Calculated properties

Calculations on an interstitial H atom close to the interface between SiO2 and 4H-SiC(1-100) (2.0 Å into the 4H-SiC from interface 1, bonded to 1 C + 1 Si at charge +1, bonded to 1 C at charge -1) with DFT-HSE06 (remark: one site in one model; this method missed its lab check) yield a +1/-1 CTL referenced to the 4H-SiC VBM of 1.73 eV, a depth of the +1/-1 charge transition level below the conduction band edge of 4H-SiC of 1.41 eV, a thermodynamic charge-state transition energy (+1/-1) measured from the valence band top of amorphous SiO2 of 3.88 eV and an EC − Et (+1/-1, a-SiO2) of 3.59 eV. With TASK, we obtain for a Si dangling bond (backed by three C) with N in place of the Si near the interface of Al2O3 on 4H-SiC(0001) (0.9 Å into the 4H-SiC from interface 1, the Si face, (0001), of 4H-SiC against Al2O3) (remark: one site in one model; the same calculation in HSE06 missed its lab check) a +1/0 CTL referenced to the 4H-SiC VBM of 0.44 eV and a 0/-2 CTL referenced to the 4H-SiC VBM of 2.55 eV.